Calculations on Sc at a Σ3(110) twist GB in bcc Mo (substituting on the most compressed Mo site, one solute atom per 0.84 nm²) with r²SCAN (remark: this method missed its lab check) yield an impurity segregation energy with respect to the substitutional position in bulk Mo (negative = attractive) of 0.15 eV.